{"compound": "Cu2GeTe2Se", "space_group": "Cmc2_1, No. 36", "method": "r2SCAN+rVV10", "CIELAB lightness L*": 65, "a* (CIELAB colour)": 3, "yellowness (b*)": 3, "C* value in CIELAB color space": 4}